{"compound": "ordered Si0.5Ge2.5N4", "space_group": "Pm, No. 6", "system": "neutral v_{N} (site 7 of 8), 28-atom cell, μi = μi(pure element)", "method": "DFT (LDA)", "remark": "doubtful: it includes the strain energy of another functional's geometry", "E_f [eV]": 5.1}
{"compound": "WPSb", "space_group": "Cmc21, No. 36", "system": "(010) face, slab thickness = 6.0 Å", "method": "DFT (LDA)", "remark": "doubtful: the gap is so narrow that the bands may be crossed or inverted", "calculated energy band gap [eV]": 0.1}
{"compound": "BaZrPI", "space_group": "R3m, No. 160", "method": "PET-OMat-S (machine-learned potential)", "bulk modulus K [GPa]": 41}
{"compound": "Sn4Ge2HfSiO16", "space_group": "Fmmm", "system": "neutral Sn vacancy (site 2 of 2), 24-atom cell", "method": "DFT-PBE", "net μ_spin per cell [μ_B]": 3.995, "largest on-site spin moment [μ_B]": 0.427}
{"compound": "aluminum (Al)", "system": "(111) face, slab thickness = 11.7 Å", "experiment": "Al (Fm-3m): mean surface energy 1.12 J/m²", "method": "MACE-MPA-0 (machine-learned potential)", "E_surf [J/m²]": 0.8}
{"compound": "zirconium silicon sulfide (ZrSiS)", "space_group": "P4/nmm, No. 129", "system": "(100) face, slab thickness = 8.9 Å", "method": "PET-OMAD-S (machine-learned potential)", "E_surf [J/m²]": 1.8}
{"compound": "WPt", "space_group": "P4/mmm, No. 123", "method": "optB88-vdW", "calculated energy band gap [eV]": 0.0}
{"compound": "Fe2Co3Ga", "space_group": "P4/mmm", "system": "(110) surface, 8.0 Å film", "method": "DFT-PBEsol", "remark": "doubtful", "spin polarisation in the vicinity of the Fermi level [%]": -34.74}
{"compound": "NaBa3SbO6", "space_group": "R-3c, No. 167", "method": "DFT (LDA)", "mean atomic volume [A^3/atom]": 16}
{"compound": "Hf2ZrS6", "space_group": "C2/m, No. 12", "system": "free-standing 2D crystal, layer number N = 1", "method": "PET-OMat-S+D3(BJ) (machine-learned potential)", "formation energy from the elements [eV atom⁻¹]": -1.6}
{"compound": "GaGe2SbTe5", "space_group": "P3m1, No. 156", "system": "neutral F_{i}, 36-atom supercell", "method": "DFT (LDA)", "N(E) within ~0.4 eV of EF [states/eV per atom]": 0.339}
{"compound": "Ca4CTeI2", "space_group": "C2/m, No. 12", "method": "SevenNet-l3i5 (machine-learned potential)", "bulk modulus K [GPa]": 22}
{"compound": "ScInAlGaO6", "space_group": "R3, No. 146", "method": "DFT-PBEsol", "shear modulus (VRH average) [GPa]": 85.53, "E_VRH [GPa]": 224.6, "stiffness matrix element C11 [GPa]": 341.5, "stiffness matrix element C12 [GPa]": 164.7, "stiffness matrix element C13 [GPa]": 123.1, "stiffness matrix element C33 [GPa]": 303.9}
{"compound": "rock-salt NaCl", "space_group": "Fm-3m", "system": "(110) surface, 4.0 Å film", "experiment": "NaCl (Fm-3m): ionisation energy 8.54 eV (photoelectric threshold)", "method": "HSE06@PBE", "ionization potential (IP) [eV]": 7.6}
{"compound": "Heusler LuCu2In", "space_group": "Fm-3m", "method": "DFT-PBE", "remark": "doubtful", "N(E) within ~0.4 eV of EF [states/eV per atom]": 0.333}
{"compound": "SnSb2Te4", "system": "free-standing 2D crystal, at an in-plane biaxial strain of +1%", "method": "rVV10", "ionization potential (IP) [eV]": 5.0}
{"compound": "Hf3TaWC5", "space_group": "Imm2", "method": "DFT-PBE", "remark": "doubtful: it includes the strain energy of another functional's geometry", "E_mix (ref. Ta4WC5 and Hf4WC5, both Immm) [meV per atom]": -13.57}
{"compound": "GaAl2As3", "space_group": "Imm2, No. 44", "system": "(010) face, slab thickness = 12.1 Å", "method": "DFT-PBE", "EA [eV]": 4.1}
{"compound": "arsenic triselenide (As2Se3)", "space_group": "P21/c, No. 14", "system": "free-standing 2D crystal, thickness of 2 layers", "method": "DFT-HSE06", "EA [eV]": 3.8}
{"compound": "ordered Sc0.8Al0.2N", "space_group": "Immm, No. 71", "system": "(010) face, slab thickness = 4.4 Å", "method": "LAK", "ionization potential (IP) [eV]": 3.7}
{"compound": "NbMoS4", "space_group": "P-6m2, No. 187", "system": "N_{S} (next to 3 Nb), on 1 of 16 sublattice sites", "method": "PBE+D3(BJ)", "remark": "doubtful: the average over energy may be far from the value at the Fermi level itself, and can even change the other way", "N(E) within ~0.4 eV of EF [states/eV per atom]": 0.347}
{"compound": "TiMoN2", "space_group": "P-6m2", "system": "(11-20) surface, 7.2 Å film", "method": "DFT (LDA)", "N(E) within ~0.2 eV of EF [states/eV per atom]": 0.655}
{"compound": "PbSi4CGe4", "space_group": "Imm2", "system": "Sb substituting for Ge (site 1 of 4), 12.5% Sb", "method": "DFT-PBE", "N(E) within ~0.4 eV of EF [states/eV per atom]": 0.196}
{"compound": "CdZn3O4", "space_group": "P3m1", "system": "P substituting for O (site 2 of 4), 1 in 16", "method": "PBE+D3", "remark": "doubtful: it includes the strain energy of another functional's geometry", "substitution energy [eV]": 4.1}